r2SCAN run on Sr2Mn2OSe2F2 (I4/mmm, #139) finished: total magnetic moment per atom = 0.00 μB/atom
PBEsol run on K2CuHgI5 (Fmm2) finished: theoretical density = 4.36 g/cm³
optB88-vdW run on AcN (Fm-3m, #225) finished: total magnetic moment per atom = 0.00 μB/atom
r2SCAN run on Ti4Ta3N7 (R3) finished: total magnetic moment per atom = 0.00 μB/atom